* bismuth telluride (BiTe) in #225: PBEsol Fermi-surface average of v_F 11.98 10⁵ m/s, second-order elastic constant C11 113.7 GPa, second-order elastic constant C12 24.33 GPa, second-order elastic constant C44 -1.28 GPa
* BaSrY2O5 in P-1, +1.5% biaxial strain in the (001) plane: optPBE-vdW calculated minimum vertical band gap 3.377 eV
* AgCuAuI2Br2 in #40: GFN1-xTB (tight binding) mean atomic volume 31.9 A^3/atom
* Mg-Mn-Co-Pt compound MgMnCoPt in #111: r2SCAN heat of formation -0.37 eV atom⁻¹
* Na-Ca-Ga compound NaCa2Ga4 in #71, -2.25% biaxial strain in the (100) plane: PBEsol calculated energy gap 0.00 eV
* Hf5MoCo4 in P4/mmm, +1.5% shear strain between [100] and [001]: LDA density of states N(E) averaged over approximately E_F ± 0.2 eV 1.006 states/eV per atom, spin polarisation of the electronic states near the Fermi level -1.88 %, maximum local spin moment 0.505 μB
* Ba2Ag3Se2Te2 in #139: PBEsol heat of formation -0.71 eV atom⁻¹
* barium lead tin oxide (BaPbSn2O6) in #38: AM05 mean atomic volume 14.0 A^3/atom
* TiRh3 in Pm-3m, +3.6% biaxial strain in the (110) plane: MVS (remark: doubtful: the k-mesh, or the interpolation on it, may be too coarse) density of states N(E) averaged over approximately E_F ± 0.2 eV 1.046 states/eV per atom
* C2CuN2Se2 in #12: r²SCAN+D3(BJ) mean atomic volume 17.7 A^3/atom
* HfSnS2Se2 in #10: LDA mean atomic volume 22.6 A^3/atom
* NaBeSb in P4/nmm: PBEsol (remark: doubtful: two programs disagree under PBEsol) conduction-band effective mass 0.35 m_0
* Ca5MgTe5S in Cm, +0.75% biaxial strain in the (100) plane: HSE06 mean atomic volume 30.3 A^3/atom
* ZnAl2Se4 in R-3m, +3% biaxial strain in the (0001) plane: r²SCAN+D4 hole effective mass (harmonic mean over directions) 0.781 m_0
* Sc3InB2N6 in #38: r2SCAN density of states N(E) averaged over approximately E_F ± 0.4 eV 0.081 states/eV per atom
* Ta-Ir-Mn compound Ta2Ir5Mn in #38: r2SCAN a-axis lattice constant 4.461 Å, cell parameter along the b axis 5.596 Å, c lattice constant 9.537 Å, D_calc 19.22 g/cc, mean nearest-neighbour (NN) spacing 2.708 Å
* Ag2Ge4O9 in #29: HISS calculated minimum vertical band gap 3.163 eV, hole effective mass (harmonic mean over directions) 8.717 m_0
* KRhBr6 in R-3: PBEsol lowest ω_opt(Γ) (< 0 if imaginary) 55.38 1/cm
* Hf-Cu-Zn compound HfCu2Zn in #123: SCAN (remark: doubtful: it includes the strain energy of another functional's geometry) heat of formation -0.12 eV atom⁻¹
* zirconium indium nitride (Zr3InN) in #221, -1% uniaxial strain along [001]: PBEsol stress along the uniaxial loading direction (positive for tension) 0.241 GPa
* SrCa2Cr3Ni3P6 in F222, at 6 GPa: PBEsol density of states N(E) averaged over approximately E_F ± 0.4 eV 0.602 states/eV per atom
* NdMnOTe2 in C2/m: PET-OMat-S (machine-learned potential) lowest ω_opt(Γ) (< 0 if imaginary) 45.04 1/cm
* Ba-Sr-Pt-Zn compound BaSrPt2Zn3 in #8: PBEsol calculated energy gap 0.00 eV
* Ru-Ir-Rh-Co compound Ru4IrRh3Co6 in #6: PBEsol mean atomic volume 12.4 A^3/atom